Computed values

Q: What does revPBE give for CaCdF₄ (P4/mmm) (+0.8% biaxial strain in the (100) plane)?
A: The hole mass (harmonic mean over directions) is 2.054 m_e.

Task: estimate the GFN1-xTB (tight binding) result for ordered Sn₀.₂₅Ge₀.₇₅ (P6̄m2) (-2% biaxial strain in the (0001) plane).
Answer: energy relative to the unstrained cell 7.076 meV/atom and mean in-plane stress, positive in tension -2.118 GPa

Q: What does PBE+D3(BJ) give for CdSbS₃ (C2/m)?
A: The mean electron mass is 0.21 electron masses.

Q: What does PBEsol give for Pd8Pb3Si (P-6m2)?
A: The density of states within about 0.4 eV of the Fermi level is 0.463 states/eV per atom.

Task: estimate the LDA result for NaZnHI2 (Pmmm).
Answer: volume 23.1 Å³ per atom

Task: estimate the HSE03 result for La₂ScAlO₆ (P4/mmm).
Answer: theoretical smallest direct gap 4.117 eV

Task: estimate the PBE result for Sc₅In₂N₇ (R3̄m).
Answer: mean electron mass 0.34 electron masses

Q: What does PBE give for ordered Ge₂.₅Si₀.₅N₄ (R3̄m) (remark: doubtful: it includes the strain energy of another functional's geometry)?
A: The energy of formation is -0.08 eV per atom.

Q: What does LDA give for hexagonal mercuric oxide (+1.5% biaxial strain in the (0001) plane, other dimensions held)?
A: The lowest optical phonon at the zone centre (negative if imaginary) is 36.89 cm⁻¹.

Q: What does PET-OMAD-S (machine-learned potential) give for Ta2VN3 (P-6) (+1.6% uniaxial strain along [1-100])?
A: The energy relative to the unstrained cell is 3.330 meV/atom and the uniaxial stress, positive in tension is 6.030 GPa.

Q: What does PBE give for HfZr₂VN₄ (Pmm2) (spins ferromagnetic)?
A: The lattice constant a is 3.180 Å, the lattice constant b is 4.515 Å, the lattice constant c is 6.330 Å, the density is 8.549 g/cm³ and the mean distance to the nearest neighbour is 2.210 Å.

Q: What does MACE-MPA-0 (machine-learned potential) give for ordered Ge₀.₄Si₀.₆ (Cm)?
A: The volume is 21.4 Å³ per atom.

Q: What does PET-MAD-S 1.6 (machine-learned potential) give for ordered YSc₀.₅In₀.₅N₂ (Pmmm)?
A: The energy of formation is -1.50 eV per atom.

Task: estimate the PBE result for Ga2Al3P3As2 (R3m) (-1.5% biaxial strain in the (0001) plane).
Answer: mean electron mass 0.36 electron masses

Q: What does HSE03 give for ordered Sc₀.₅In₀.₅N (R3̄m) (-4.5% uniaxial strain along [0001])?
A: The theoretical band gap is 3.00 eV.

Task: estimate the PBEsol result for ordered Ge₀.₂Si₀.₈ (R3m) (+2% biaxial strain in the (10-10) plane, other dimensions held).
Answer: hole mass (harmonic mean over directions) 0.177 m_e, energy relative to the unstrained cell 10.60 meV/atom and mean in-plane stress, positive in tension 4.033 GPa